At the LDA level, Nb₂Zr₂TiHfN₆ (Amm2) (remark: doubtful: it includes the strain energy of another functional's geometry) shows an energy of mixing from HfZrNbN3 and TiZrNbN3 in the I4mm structure of 2.723 meV/atom.